Simulation summary

PET-OMAD-S (machine-learned potential) gives TiHfCN (Cm) (under uniaxial strain of -1.5% in the [010] direction) an energy difference ΔE with respect to the unstrained lattice of 3.113 meV/atom and a stress along the uniaxial loading direction (positive for tension) of -6.283 GPa. r2SCAN gives In4NP2Sb (P-4m2) (sheared by +2.25% between the [001] and [100] axes) an energy difference ΔE with respect to the unstrained lattice of 1.456 meV/atom and a shear stress σ_s of 0.835 GPa. GFN1-xTB (tight binding) predicts that HfGeSi4N8 (Pm) ((001) biaxial strain, ε = -1.2%) has an energy difference ΔE with respect to the unstrained lattice of 2.863 meV/atom and an average in-plane stress (tensile positive) of -3.231 GPa. PBEsol gives ordered Ge0.1Si0.9 (R3m) (under uniaxial strain of -0.8% in the [0001] direction) an energy difference ΔE with respect to the unstrained lattice of 0.681 meV/atom and a stress along the uniaxial loading direction (positive for tension) of -1.357 GPa. PBE gives Na2ZnHfO4 (C2/m) (sheared by +2.4% between the [010] and [100] axes) an energy difference ΔE with respect to the unstrained lattice of 0.976 meV/atom and a shear stress σ_s of 1.058 GPa. CHGNet 0.3.0+D3(BJ) (machine-learned potential) predicts that Ga3P2As (P3m1) ((0001) biaxial strain, ε = -1.6%) has an energy difference ΔE with respect to the unstrained lattice of 3.149 meV/atom and an average in-plane stress (tensile positive) of -1.482 GPa. PBE gives Pb2HfTiO6 (I4/m) (under uniaxial strain of -3% in the [100] direction) an energy difference ΔE with respect to the unstrained lattice of 7.874 meV/atom and a stress along the uniaxial loading direction (positive for tension) of -6.196 GPa. MEAM (force field) predicts that Fe9Co5Ni2 (P4/mmm) (-3.6% uniaxial strain along [100], other dimensions held) has an energy difference ΔE with respect to the unstrained lattice of 11.76 meV/atom and a stress along the uniaxial loading direction (positive for tension) of -9.432 GPa.